Calculated properties

compound & space group & system & method & result \\
\hline
rhombohedral NiRuMoSi3 & #160 & - & r2SCAN meta-GGA & mass per unit volume 6.436 g/cm^3; mean nearest-neighbor separation 2.403 angstrom; Mo–neighbour distance averaged over the 10 closest atoms 2.638 angstrom \\
orthorhombic AlCuCa & #62 & (100) facet, 7.0 Å film & r2SCAN meta-GGA & γ_surf 1.1 J/m² \\